Computed values

crystal; case; theory; remark; thermochemical onset at 0 K [eV]
the gas-phase dissociative electron attachment e⁻ + GaCl(OH) → GaCl⁻ + OH; -; CCSD(T)//ωB97X-D3(BJ); not checked against measurements; 1.88
gas-phase electron-impact dissociative ionization SnCl2(AsH3) + e⁻ → AsH3⁺ + SnCl2 + 2e⁻; -; r2SCAN-D4//ωB97X-D3(BJ); not checked against measurements; 10.07
reaction VBr2(g) + e⁻ → VBr(g) + Br⁻(g); -; r2SCAN-D4//ωB97X-D3(BJ); not checked against measurements; 0.80
gas-phase dissociative electron attachment e⁻ + SH(OiPr) → SH + OiPr⁻; -; B2GP-PLYP-D3(BJ)//ωB97X-D3(BJ); not checked against measurements; 0.77
reaction BOBr(g) + e⁻ → BO(g) + Br⁻(g); -; PBE0-D3(BJ)//ωB97X-D3(BJ); not checked against measurements; 1.15
reaction SiHF2Cl(g) + e⁻ → SiHF2(g) + Cl⁻(g); -; r2SCAN-D4//ωB97X-D3(BJ); not checked against measurements; 1.34
the gas-phase ion-pair formation e⁻ + Ir(EtCp)(C2H4)2 → Ir(C2H4)2⁺ + EtCp⁻ + e⁻; -; B2GP-PLYP-D3(BJ)//ωB97X-D3(BJ); "not checked against measurements; a ground state's spin is unsure"; 9.80
gas-phase dissociative ionization e⁻ + MoOCl(NMe2) → MoOCl⁺ + NMe2 + 2 e⁻; -; PBE0-D3(BJ)//ωB97X-D3(BJ); "not checked against measurements; a ground state's spin is unsure"; 11.60
reaction ReOF(g) + e⁻ → ReF(g) + O⁻(g); -; PBE0-D3(BJ)//ωB97X-D3(BJ); "not checked against measurements; a ground state's spin is unsure"; 5.26
gas-phase dissociative electron attachment e⁻ + Ru(CO)4(NMe3) → Ru(CO)4⁻ + NMe3; -; B2GP-PLYP-D3(BJ)//ωB97X-D3(BJ); not checked against measurements; -0.78
the gas-phase dissociative electron attachment e⁻ + Nb(OEt)5 → Nb(OEt)4⁻ + OEt; -; r2SCAN-D4//ωB97X-D3(BJ); "not checked against measurements; a structure keeps a stray imaginary mode"; 3.38
reaction NI2(g) + e⁻ → NI⁻(g, weakly bound fragment complex) + I(g); -; CCSD(T)//ωB97X-D3(BJ); not checked against measurements; -0.22
gas-phase ion-pair dissociation e⁻ + ReH2 → ReH⁺ + H⁻ + e⁻; -; B2GP-PLYP-D3(BJ)//ωB97X-D3(BJ); "not checked against measurements; a ground state's spin is unsure"; 9.41
the gas-phase dissociative electron attachment e⁻ + CF3CH=CHF → CF3CHCF⁻ + H; parent molecule: (E)-1,3,3,3-tetrafluoropropene; r2SCAN-D4//ωB97X-D3(BJ); not checked against measurements; 2.47
gas-phase ion-pair dissociation e⁻ + SiOFBr → SiOF⁺ + Br⁻ + e⁻; -; B2GP-PLYP-D3(BJ)//ωB97X-D3(BJ); not checked against measurements; 10.42
gas-phase electron-impact dissociative ionization WF3(OH) + e⁻ → OH⁺ + WF3 + 2e⁻; -; r2SCAN-D4//ωB97X-D3(BJ); "not checked against measurements; a ground state's spin is unsure"; 17.60
gas-phase ion-pair dissociation e⁻ + FeOBr → FeBr⁺ + O⁻ + e⁻; -; r2SCAN-D4//ωB97X-D3(BJ); not checked against measurements; 11.45
gas-phase dissociative electron attachment e⁻ + CoCl2(NMe3) → CoCl(NMe3)⁻ + Cl; -; ωB97M-V//ωB97X-D3(BJ); not checked against measurements; 4.07
gas-phase dissociative electron attachment e⁻ + HfCl4(PMe3) → HfCl3(PMe3)⁻ + Cl; -; PBE0-D3(BJ)//ωB97X-D3(BJ); "not checked against measurements; a ground state's spin is unsure"; 4.43
gas-phase dissociative ionization e⁻ + AlMe2(Me-amd) → AlMe2 + Me-amd⁺ (rearranged) + 2 e⁻; Me-amd: N,N'-dimethylacetamidinato; r2SCAN-D4//ωB97X-D3(BJ); not checked against measurements; 13.14
gas-phase dissociative ionization e⁻ + GeMe2(vinyl) → GeMe(vinyl) + CH3⁺ + 2 e⁻; -; PBE0-D3(BJ)//ωB97X-D3(BJ); not checked against measurements; 12.06
the gas-phase ion-pair formation e⁻ + ZrH3(SH) → ZrH2(SH)⁺ + H⁻ + e⁻; -; B2GP-PLYP-D3(BJ)//ωB97X-D3(BJ); not checked against measurements; 9.63
Br atom elimination from HfCl2Br2 upon gas-phase electron capture to leave the HfCl2Br⁻ anion; -; r2SCAN-D4//ωB97X-D3(BJ); not checked against measurements; 3.46
dissociative electron ionisation of an isolated SiCl(NH3) molecule giving neutral Si(NH3), Cl⁺ and 2 outgoing electrons; -; CCSD(T)//ωB97X-D3(BJ); not checked against measurements; 17.12
dissociative electron attachment to gas-phase PH(SiH3) forming SiH3⁻ and PH; -; ωB97M-V//ωB97X-D3(BJ); not checked against measurements; 1.44
gas-phase dissociative ionization e⁻ + SiEt3Cl → SiEt3 + Cl⁺ + 2 e⁻; -; PBE0-D3(BJ)//ωB97X-D3(BJ); not checked against measurements; 17.95
the gas-phase dissociative electron attachment e⁻ + CrO2F2 → CrOF2 + O⁻; -; B2GP-PLYP-D3(BJ)//ωB97X-D3(BJ); "not checked against measurements; the double hybrid and the other functionals disagree; spin-contaminated"; 4.67
the gas-phase dissociative ionization e⁻ + GeH(NH2)3 → Ge(NH2)3 + H⁺ + 2 e⁻; -; B2GP-PLYP-D3(BJ)//ωB97X-D3(BJ); not checked against measurements; 16.96
gas-phase dissociative ionization e⁻ + Ir(chd) → Ir + chd⁺ + 2 e⁻; chd: 1,3-cyclohexadiene; B2GP-PLYP-D3(BJ)//ωB97X-D3(BJ); "not checked against measurements; includes a large, rough spin-orbit shift"; 10.58
gas-phase dissociative electron attachment e⁻ + InMe2(NMe2) → InMe(NMe2) + CH3⁻; -; PBE0-D3(BJ)//ωB97X-D3(BJ); not checked against measurements; 2.71
the gas-phase ion-pair formation e⁻ + GaF2(OH) → GaF(OH)⁺ + F⁻ + e⁻; -; CCSD(T)//ωB97X-D3(BJ); not checked against measurements; 10.47
gas-phase dissociative ionization e⁻ + ZnMe(OiPr) → Zn(OiPr)⁺ + CH3 + 2 e⁻; -; PBE0-D3(BJ)//ωB97X-D3(BJ); not checked against measurements; 11.15